Calculated properties

ZB GaAs, Si-Zn pair (Si_{As}–Zn_{Ga}), charge state 0 by r²SCAN → As Bader charge (one atom, 5.1 Å from the defect center) -0.65 e